DFT results

a-In-Ga-O (cation ratio In:Ga = 2:1), Ga atom (bonded to 4 O; 3.11 Å from the defect) at interstitial H (charge -1; as H on metal; nearest metals Ga at 1.5 Å, In at 2.5 Å, Ga at 2.6 Å, Ga at 3.1 Å and In at 3.4 Å); LAK on r²SCAN geometries (remark: such values missed their lab check; a learned potential made the glass; usually not the lowest form at this charge; includes a lasting rearrangement of the glass); C_Q(⁷¹Ga): 14.7 MHz
a-Ga-Zn-O (cation ratio Ga:Zn = 5:1), Ga atom (bonded to 5 O; to 4 O without the defect; 2.47 Å from the defect) at interstitial H (charge -1; as a hydroxyl; nearest metals Zn at 2.5 Å, Ga at 2.5 Å, Ga at 2.5 Å, Ga at 2.6 Å and Ga at 2.8 Å); HSE06 on r²SCAN geometries (remark: such values missed their lab check; a learned potential made the glass; metals trap two of the electrons; includes a lasting rearrangement of the glass); C_Q(⁷¹Ga): 15.4 MHz
a-In-Ga-O (cation ratio In:Ga = 1:2), Ga atom (bonded to 4 O; 3.71 Å from the defect) at interstitial H (charge -1; as H on metal; nearest metals In at 1.9 Å, In at 2.0 Å, Ga at 3.2 Å, Ga at 3.2 Å and In at 3.5 Å); r²SCAN (remark: such values missed their lab check; a learned potential made the glass; usually not the lowest form at this charge; includes a lasting rearrangement of the glass); C_Q(⁷¹Ga): 22.6 MHz; EFG tensor asymmetry: 0.81
amorphous Ga-Zn oxide (Ga:Zn = 1:1), Ga atom (bonded to 5 O at 1.81 to 2.02 Å), defect-free, quenched sample 3; r²SCAN with semicore states (remark: such values missed their lab check; a learned potential made the glass); C_Q(⁷¹Ga): -17.7 MHz